crystal & space group & method & bulk modulus [GPa] & shear modulus [GPa] & Young's modulus [GPa] \\
\hline
Ba2AuO2I & No. 166 & r2SCAN+rVV10 & 45 & 14 & 38 \\